Calculated properties

hexagonal yttrium sesquioxide in P-3m1 by RPA@r2SCAN (remark: doubtful: it includes the strain energy of another functional's geometry) => energy of formation -3.86 eV/atom; vs measured: Y2O3 (C): formation enthalpy -1905.3 kJ/mol (298 K)
ordered GaTe0.5Se0.5 in R3m by MACE-MPA-0+D3(BJ) (machine-learned potential) => lowest optical phonon at the zone centre (negative if imaginary) 51.16 cm⁻¹
Al2As4BeSi in I-42m by r²SCAN => lowest optical phonon at the zone centre (negative if imaginary) 116.0 cm⁻¹, mean electronic relative permittivity 8.941, long-wavelength refractive index (mean over directions) 2.990
MgZn2Te3 in P31m by GGA-PBEsol => energy of formation -0.52 eV/atom
FeAu2Cu in P4/mmm by r²SCAN (remark: without LO-TO splitting) => top optical phonon 213 cm-1
Cu2GaO4Sc in P-3m1, superlattice with a 1 + 1 repeat by revM11 => computed band gap 8.69 eV
Al3GaO4 in P1, -2.4% uniaxial strain along [001] by r²SCAN => lattice constant a 5.034 Å, lattice constant b 5.034 Å, lattice constant c 5.515 Å, density 3.039 g/cm³, mean distance to the nearest neighbour 1.800 Å, shortest distance from Ga to its first shell of neighbours 1.925 Å
diarsenic triselenide in C2/m, uniaxial strain ε = -1% along [010] by r2SCAN+D3(BJ) => longest distance from As to its first shell of neighbours 2.849 Å, mean transverse strain 0.388 %
AgSbSe in Pnma by HSE => computed band gap 0.62 eV
O4Sc5Y3 in C2 by r²SCAN => energy of formation -2.08 eV/atom
Se2Te2VW in P3m1 by optB86b-vdW (remark: doubtful: it includes the strain energy of another functional's geometry) => energy of formation -0.39 eV/atom
Cd3Mg2Te6Zn in P-4m2 by PET-MAD-S 1.6 (machine-learned potential) => volume 33.5 Å³/atom
TiB in I41/amd by GGA-PBEsol => energy of formation -0.87 eV/atom; vs measured: TiB (Pnma): formation enthalpy -160.25 kJ/mol (298 K)
AgBa6Pt in Amm2 by optPBE-vdW => energy of formation -0.35 eV/atom
BeCd3S2Te2 in R3m by GGA-PBEsol (remark: doubtful: the gap is so narrow that the bands may be crossed or inverted) => computed band gap 0.09 eV
BaHf3S8Sr in Cm by r²SCAN => energy of formation -2.04 eV/atom